Computed values

rhombohedral MnCoSn2O6 (space group No. 146), under biaxial strain of -3.6% in the (0001) plane | GGA-PBEsol | lattice constant a 5.094 Å | lattice constant c 14.81 Å | density 6.693 g/cm³ | mean distance to the nearest neighbour 2.015 Å | shortest distance from O to its first shell of neighbours 1.993 Å | longest distance from O to its first shell of neighbours 2.218 Å
PtAgCu4 (space group Cm) | GGA-PBE | theoretical band gap 0.00 eV
Cu2AuSn (space group F-43m) | r²SCAN | density of states within about 0.2 eV of the Fermi level 0.220 states/eV per atom | mean Fermi velocity 12.01 10⁵ m/s
orthorhombic MoIrSiGe (space group No. 25) | GGA-PBE | density of states within about 0.4 eV of the Fermi level 0.564 states/eV per atom
CsAu3AsCl (space group P3m1) | PET-MAD-S 1.6+D3(BJ) (machine-learned potential) (remark: doubtful: it relaxed to a cell whose proportions differ from the given one's by over 8%) | formation energy -0.41 eV per atom
tetragonal CoNiGe4 (space group No. 129) | MACE-MPA-0 (machine-learned potential) | formation energy -0.17 eV per atom
Mo2S3Se (space group P-3m1), +3% biaxial strain in the (0001) plane, other dimensions held | DFT-LDA | electron effective mass 0.58 electron masses
trigonal AuCo3In4 (space group No. 156) | GGA-PBEsol | magnetic moment 0.52 μB per atom
Zn2SeTe (space group P3m1), +1.5% shear strain between [11-20] and [1-100] | DFT-LDA (remark: doubtful: it includes the strain energy of another functional's geometry) | energy relative to the unstrained cell 0.384 meV/atom
cubic Ba2BiTaO6, +1.5% [001] uniaxial strain, lateral dimensions fixed | GGA-PBE (remark: without LO-TO splitting) | highest zone-center phonon 763 cm⁻¹
Cd3CS (space group Pmmm) | MACE-MPA-0 (machine-learned potential) (remark: doubtful: it relaxed to a cell whose proportions differ from the given one's by over 8%) | volume 20.7 Å³ per atom
monoclinic Al8P3As5 (space group No. 6) | MS2 | hole mass (harmonic mean over directions) 0.340 m_e